First-principles data

NbSnS4 in P2/m, sheet, 1 layer by PBE -> work function 5.79 eV
hexagonal ordered Ta<sub>0.5</sub>Nb<sub>0.5</sub>C in P-6m2, No. 187 by r2SCAN -> E<sub>form</sub> -0.59 eV atom⁻¹
HfZrSi2Se2 in P4mm by PET-OMAD-S (machine-learned potential) (remark: doubtful: it relaxed to a cell whose proportions differ from the given one's by over 8%) -> cell volume per atom 17.8 Å^3/atom
austenite (Fe) by r2SCAN (remark: not the ground state) -> net spin moment 2.84 μB/atom; vs observed: Fe (fcc, Fm-3m): saturation moment per atom = 2.5 μB (film, metastable fcc, epitaxial, high-spin, lattice constant 3.65 A)
orthorhombic ordered Cd<sub>0.8</sub>Zn<sub>0.2</sub>Te in Imm2, No. 44, (100) surface, 6.9 Å thick layer by PBEsol (remark: doubtful: it includes the strain energy of another functional's geometry) -> E<sub>surf</sub> 0.34 J/m²
AuGaAl in R-3m, neutral Ga vacancy, 24-atom cell, from the pure elements by PBEsol (remark: doubtful) -> E<sub>f</sub> 1.33 eV
α-cristobalite SiO<sub>2</sub>, neutral Vac<sub>Si</sub>, calculated in a cell of 24 atoms by PBE -> net spin magnetisation per cell 3.999 μB, largest single-site spin moment (m<sub>max</sub>) 0.761 μB
3C-SiC, (110) surface, H-capped slab of thickness 15.4 Å by PBE -> distance between the slab's top and bottom atomic planes, not counting H 13.90 angstrom, shortest distance between non-H atoms 1.875 angstrom
monoclinic ordered Hf<sub>0.5</sub>Ti<sub>0.5</sub>Si in P2<sub>1</sub>/m, No. 11 by PBE (remark: doubtful: the average over energy may be far from the value at the Fermi level itself, and can even change the other way) -> density of states within about 0.4 eV of the Fermi energy 0.371 states/eV per atom
rhombohedral ordered SnSe<sub>0.25</sub>S<sub>1.75</sub> in R3m, No. 160 by r2SCAN (remark: doubtful: it includes the strain energy of another functional's geometry) -> E<sub>form</sub> -0.50 eV atom⁻¹
GaAs, (110) surface, 6.1 Å thick layer by PBE -> EA 4.66 eV; vs observed: electron affinity = 4.07 eV (single crystal, (110) face, photoelectric threshold minus gap)
Ge2N2O in Cmc21, (010) surface, 11.6 Å film by PBE -> EA 4.62 eV